First-principles data

We ran Stillinger-Weber (force field) on ordered Cd0.5Hg0.5Te (space group No. 115) and found that its bulk modulus K is 42 GPa.